Within MACE-MPA-0 (machine-learned potential), Pb2LaNbO6 (C2/m) is found to have a bulk modulus of 97 GPa.

AuBiSn<sub>2</sub>O<sub>6</sub> (Pmm2, no. 25) was studied in PBE0@PBE, where its calculated band gap equals 1.96 eV.

Within DFT-PBEsol, CrMoN<sub>2</sub> (P-3m1, no. 164) is found to have a volume of 8.8 Å³ per atom.

Within DFT-PBE, CrH<sub>2</sub> (Fm-3m, no. 225) (remark: not the ground state; doubtful) is found to have a net magnetic moment of 0.30 μB per atom.